First-principles data

At the RPBE level, the LaRu2Si (110) surface in #63 (remark: on (110), next to La and Ru) shows an activation barrier E_a for dissociating gaseous N2 on the surface, calculated with the RPBE functional of 0.35 eV, a dissociation barrier of adsorbed N2 (RPBE) of 1.15 eV, a RPBE energy of the N2 dissociation transition state relative to the gas-phase molecule and clean surface of 0.35 eV and a final-state energy E_FS for N2 dissociation (adjacent fragments, RPBE) of -0.01 eV. At the HSE06, as a correction to r2SCAN+rVV10 level, the KMg4SbTe3 (0001) surface in #164 (remark: about 0.4 eV less on a face of like energy) shows an IP_HSE06 of 2.09 eV and an EA (HSE06) of 0.33 eV. At the r2SCAN meta-GGA level, Li3As4O12 in C2/m shows a ΔE_f of -1.4 eV/atom. According to HSEsol, Na20Ag4Ge7RuSe28 in #1 has a net magnetization of 0.0 μ_B/atom.